Simulation summary

monoclinic SnPtSe4 (space group C2/m) ((100) biaxial strain, ε = -1.2%) was studied in PBE+D3(BJ), where its longest distance from Se to its first shell of neighbours equals 2.699 Å and its strain normal to the (100) plane equals 2.470 %.
Within PBEsol, orthorhombic TiV2NbSi8 (space group Pmm2) ((001) biaxial strain, ε = -1%) is found to have a theoretical band gap of 0.00 eV.
Within PBE, orthorhombic TaGeSi (space group Pmc21) is found to have a density of states within about 0.4 eV of the Fermi level of 0.415 states/eV per atom.
rhombohedral Pb3Si3N8 (space group R3) was studied in HSE06@PBE, where its theoretical band gap equals 1.26 eV.
tetragonal CdSnBr4 (space group P4/nmm) was studied in rVV10, where its volume equals 33.3 Å³ per atom.
Within SCAN, rhombohedral TaCrCN (space group R3m) (remark: doubtful) is found to have a density of states within about 0.2 eV of the Fermi level of 0.163 states/eV per atom and a spin polarisation near the Fermi level of -99.87 %.
Within LDA, hexagonal TaPbSe2 (space group P-6m2) is found to have a density of states within about 0.2 eV of the Fermi level of 0.368 states/eV per atom and a mean Fermi velocity of 5.099 10⁵ m/s.
Within PBE, InGaAlN3 (space group P3m1) (-0.75% biaxial strain in the (11-20) plane) is found to have a volume of 10.3 Å³ per atom.
Within LDA, VFe2Si (space group Fm-3m) is found to have a density of states within about 0.2 eV of the Fermi level of 0.906 states/eV per atom, a mean Fermi velocity of 1.699 10⁵ m/s, a spin polarisation near the Fermi level of 77.72 % and a largest spin moment on one atom of 0.440 μB.
C36 TiCo2 (under uniaxial strain of -1% in the [0001] direction) was studied in SevenNet-l3i5 (machine-learned potential), where its energy relative to the unstrained cell equals 0.769 meV/atom and its uniaxial stress, positive in tension equals -1.991 GPa.
Within PBEsol, a free-standing 2D crystal of SnZn3S2Se2 (remark: doubtful) is found to have an ionization energy of 4.93 eV.
Within HSE06, cubic Cs2AgScF6 (space group Fm-3m) is found to have a theoretical smallest direct gap of 5.933 eV.
InGaS2 (space group P-6m2) (+4.5% biaxial strain in the (0001) plane) was studied in r2SCAN+rVV10, where its lowest optical phonon at the zone centre (negative if imaginary) equals 28.58 cm⁻¹.
triclinic ordered InSe0.5S0.5 (space group P-1) was studied in PBE+D3(BJ), where its volume equals 24.6 Å³ per atom.
orthorhombic Ta3Al5 (space group Pmmm) (under +3.6% shear between [010] and [100]) was studied in PBE, where its mean distance to the nearest neighbour equals 2.755 Å, its shortest distance from Ta to its first shell of neighbours equals 2.738 Å and its longest distance from Ta to its first shell of neighbours equals 3.015 Å.
LuAlO3 (space group R32) was studied in PBEsol, where its formation energy equals -3.34 eV per atom.